First-principles data

Calculations on Ti segregated to the coincidence interface between Cu(111) and N-terminated wurtzite AlN(000-1) (substitutional at the Cu site under greatest compression, 0.72 nm² per solute, 13:9 supercell matching, rotation 13.9°, in-plane strain in AlN of -2.2% and -2.2%) with r2SCAN meta-GGA (remark: not checked against measurements; an idealized interface, with no sites tried inside the AlN) yield an energy change on moving the solute from a substitutional site in bulk Cu to the segregation site of -0.21 eV.
With DFT (PBEsol), we obtain for La-doped wurtzite GaN with La on 8.33% of cation sites ((0001) film, ε<sub>xx</sub> = ε<sub>yy</sub> = -3%, single SQS cell (Ga<sub>44</sub>La<sub>4</sub>N<sub>48</sub>)) (remark: not checked against measurements) a v<sub>L</sub> along c at constant D of 7.49 km/s.
Calculations on a free pair of neutral selenium and yttrium atoms (spin treatment: unrestricted, state: lowest found) with scalar-relativistic CCSD(T) (remark: less sure, as one determinant describes the pair poorly; unlike r2SCAN's) yield a 2M_S at R = 1.3 Å of 1.
With HSE06 + Boltzmann transport with a constant mean free path, we obtain for Al<sub>3</sub>Pt<sub>2</sub> (#164) (r2SCAN-optimized geometry) (remark: not checked against measurements) a Δρ<sub>⊥</sub>/ρ<sub>0</sub> (orbital, averaged over three axes, Bλ = 100 T·nm) of 0.52 %, a Δρ<sub>⊥</sub>/ρ<sub>0</sub> (orbital, averaged over three axes, Bλ = 1000 T·nm) of 16 %, a longitudinal orbital MR ratio [ρ(B) − ρ(0)]/ρ(0) at Bℓ = 100 T nm, three-axis mean of 0.22 % and a longitudinal orbital MR ratio [ρ(B) − ρ(0)]/ρ(0) at Bℓ = 1000 T nm, three-axis mean of 5.4 %.
Calculations on an In atom (neighbours O at 2.06, 2.09, 2.10, 2.10 and 2.32 Å; nearest metal Zn at 2.85 Å; 2.62 Å from the defect) at interstitial H (charge 0; as H on metal; nearest metals Zn at 2.2 Å, In at 2.5 Å, In at 2.6 Å, In at 2.9 Å and Zn at 3.0 Å) in a-InZnO (In:Zn = 1:2) with LAK on r2SCAN geometries (remark: a learned potential made the glass; the structure isn't a minimum in HSE06; this form is never the stable one in HSE06) yield a s-channel spin population in the atom's projector augmented-wave sphere of -0.003 electrons, a p spin population ρ<sub>p</sub> inside the atom's PAW sphere of -0.004 electrons and a d contribution to the atomic spin moment inside the PAW sphere of 0.001 electrons.
With RPBE-D3//r2SCAN+rVV10, we obtain for SiH4 adsorbed on AlN(0001), with three F for every four top Al atoms (coverage 1.00 per nm², intact) (remark: not checked against measurements; the slab has an unscreened polarization field; a bond of the surface opens) an adsorption energy (negative if bound) of -0.79 eV.
Calculations on the gas-phase dissociative ionization e⁻ + CF3CH=CHF → CF3CCHF⁺ (rearranged) + H + 2 e⁻ (parent molecule: (E)-1,3,3,3-tetrafluoropropene) with ωB97M-V//ωB97X-D3(BJ) yield a thermochemical threshold E<sub>th</sub>(0 K) of 12.66 eV.
With DFT (PBEsol), we obtain for CdI2-type IrTe<sub>2</sub> (r2SCAN-optimized geometry) (remark: without dispersion, so weakly bound layers or chains may lie too far apart) a ρλ along the a axis at constant λ of 11.5 ×10⁻¹⁶ Ω m², a (ρ₀λ)_c, constant mean free path of 22.7 ×10⁻¹⁶ Ω m² and a ratio λ/⟨σ⟩ of mean free path to direction-averaged conductivity (constant λ) of 13.8 ×10⁻¹⁶ Ω m².